Compound & Theory & Smallest cross-interface atomic separation [angstrom] & Interfacial dipole shift [eV] \\
\hline
LaRh₂ (100)/Y₃TaO₇ (010) & r2SCAN+rVV10 & 2.36 & 0.0591 \\